Computed values

| Crystal | Space group | Case | experiment | Theory | Result |
|---|---|---|---|---|---|
| MgS | P6₃mc | at 10 GPa | MgS (Fm-3m) at ambient pressure: density = 2.68 g/cm³ (pycnometry) | r2SCAN | a 3.840 Å; c 43.73 Å; density 2.346 g cm⁻³; average nearest-neighbour interatomic distance 2.348 Å; average distance from the Mg site to its 4 nearest neighbors 2.349 Å |
| Hf₂N₂Ti | C2/m | - | - | r2SCAN | a 5.459 Å; lattice parameter b 3.150 Å; c 7.766 Å; density 11.07 g cm⁻³; average nearest-neighbour interatomic distance 2.198 Å; average distance from Ti to its 6 nearest neighbors 2.178 Å |